Task: estimate the RPBE result for TaAl3 (I4/mmm) (D022 structure, in tension along [001], other stresses relaxed).
Answer: true tensile stress at 1% strain 2.45 GPa, true tensile stress at 2.5% strain 5.95 GPa, true tensile stress at 5% strain 11.2 GPa, true tensile stress at 7.5% strain 15.8 GPa, true tensile stress at 10% strain 19.6 GPa and true tensile stress at 12.5% strain 22.6 GPa

Task: estimate the GGA-PBEsol result for TiN (Fm-3m) (under [110] uniaxial tensile stress) (remark: past the first instability in r2SCAN).
Answer: true tensile stress at 30% strain 58.1 GPa, true tensile stress at 32.5% strain 58.6 GPa, true tensile stress at 35% strain 58.9 GPa, true tensile stress at 37.5% strain 58.7 GPa, true tensile stress at 40% strain 58.2 GPa and true tensile stress at 42.5% strain 57.3 GPa

Q: What does GGA-PBEsol give for Al (Fm-3m) (in tension along [110], other stresses relaxed)?
A: The true tensile stress at 13.8% strain is 4.98 GPa, the true tensile stress at 15% strain is 4.98 GPa, the true tensile stress at 16.2% strain is 4.91 GPa and the true tensile stress at 17.5% strain is 4.74 GPa.

Q: What does GGA-PBEsol give for CoSi2 (Fm-3m) (CaF2-type, uniaxial tensile stress along [100] superimposed on a fixed hydrostatic pressure of 4 GPa, other stresses relaxed, stress and strain measured from the pressurized state) (remark: past the first instability in r2SCAN)?
A: The true tensile stress at 30% strain is 33.3 GPa, the true tensile stress at 32.5% strain is 35.8 GPa, the true tensile stress at 35% strain is 37.9 GPa, the true tensile stress at 37.5% strain is 39.6 GPa, the true tensile stress at 40% strain is 41.1 GPa and the true tensile stress at 42.5% strain is 42.2 GPa.

Task: estimate the GGA-PBEsol result for PtAl2 (Fm-3m) (fluorite-type structure, in tension along [100], other stresses relaxed) (remark: past the first instability in r2SCAN).
Answer: true tensile stress at 10% strain 7.79 GPa, true tensile stress at 12.5% strain 9.42 GPa, true tensile stress at 15% strain 11.4 GPa, true tensile stress at 17.5% strain 13.3 GPa, true tensile stress at 20% strain 15.5 GPa and true tensile stress at 22.5% strain 17.9 GPa

Q: What does GGA-PBEsol give for BaTiO3 (P4mm) (tetragonal perovskite structure, in tension along [100], other stresses relaxed) (remark: in r2SCAN the structure is unstable, or nearly so, even before it's strained)?
A: The true tensile stress at 30% strain is 21.2 GPa.

Q: What does GGA-PBEsol give for CeO2 (Fm-3m) (CaF2-type, under uniaxial tensile stress along [110]) (remark: past the first instability in r2SCAN)?
A: The true tensile stress at 15% strain is 16.4 GPa, the true tensile stress at 17.5% strain is 17.6 GPa, the true tensile stress at 20% strain is 18.5 GPa, the true tensile stress at 22.5% strain is 19.0 GPa, the true tensile stress at 25% strain is 19.3 GPa and the true tensile stress at 27.5% strain is 19.4 GPa.

Task: estimate the RPBE result for an ordered alloy with carbon at a site fraction x = 1/16 on the silicon sublattice of Si (Fd-3m) (electrically neutral F-43m cell of Si15C, tensile test along [111], fully relaxed apart from the imposed strain) (remark: the structure may change to another form before the highest stress).
Answer: true tensile stress at 10.6% strain 12.7 GPa, true tensile stress at 11.2% strain 12.9 GPa, true tensile stress at 12.5% strain 13.2 GPa, true tensile stress at 15% strain 13.9 GPa, true tensile stress at 17.5% strain 14.2 GPa and true tensile stress at 20% strain 14.5 GPa

Q: What does RPBE give for BAs (F-43m) (in tension along [110], other stresses relaxed)?
A: The true tensile stress at 15% strain is 26.2 GPa, the true tensile stress at 17.5% strain is 27.9 GPa, the true tensile stress at 20% strain is 29.1 GPa, the true tensile stress at 22.5% strain is 29.7 GPa, the true tensile stress at 25% strain is 29.7 GPa and the true tensile stress at 27.5% strain is 29.2 GPa.

Task: estimate the GGA-PBEsol result for Ga2O3 (C2/m) (β-Ga₂O₃-type cell with a longest and b shortest, β = 104°, strain applied only perpendicular to the (001) planes, transverse dimensions held constant).
Answer: true tensile stress at 1.2% strain 3.81 GPa, true tensile stress at 3% strain 9.28 GPa, true tensile stress at 6% strain 17.5 GPa and true tensile stress at 9% strain 24.4 GPa

Task: estimate the GGA-PBEsol result for Cu (Fm-3m) (uniaxial strain ε_zz, z ⊥ (100), ε_xx = ε_yy = ε_xy = 0) (remark: past the first instability in r2SCAN).
Answer: true tensile stress at 18% strain 23.5 GPa, true tensile stress at 21% strain 25.2 GPa, true tensile stress at 24% strain 26.6 GPa, true tensile stress at 27% strain 27.5 GPa, true tensile stress at 30% strain 28.0 GPa and true tensile stress at 33% strain 28.2 GPa

Q: What does RPBE give for SiC (P63mc) (4H, tensile loading ∥ [10-11], uniaxial stress state)?
A: The true tensile stress at 15% strain is 44.8 GPa, the true tensile stress at 17.5% strain is 47.7 GPa, the true tensile stress at 18.5% strain is 47.9 GPa, the true tensile stress at 20% strain is 47.3 GPa and the true tensile stress at 22.5% strain is 36.7 GPa.